Calculated properties

hcp Cu (P63/mmc), neutral Cu vacancy, under +2% of biaxial strain in the (0001) plane, 36-atom cell, from the pure elements by PBEsol -> E<sub>form</sub> 1.21 eV [measured: Cu (fcc, Fm-3m): vacancy formation energy = 1.27 eV (monovacancy, quenching)]
TaZrC<sub>2</sub> (P4/mmm), neutral Ta antisite on the Zr site (TaZr), 32-atom cell by PBE -> average outward relaxation of the first-neighbor shell around the defect -0.045 Å, maximum displacement of a host atom from its unrelaxed position 0.048 Å
AlGa<sub>2</sub>As<sub>3</sub> (Pm), Si incorporated on the As sublattice (SiAs) (site 5 of 6), 1 in 12 by BLYP (remark: doubtful) -> net magnetic moment of the simulation cell (spin only) 0.000 μB, maximum local spin moment 0.000 μB
marcasite-type RuTe2 (Pnnm), (100) surface, 8.0 Å film by rev-vdW-DF2 (remark: doubtful: it includes the strain energy of another functional's geometry) -> surface energy per unit area 1.58 J/m2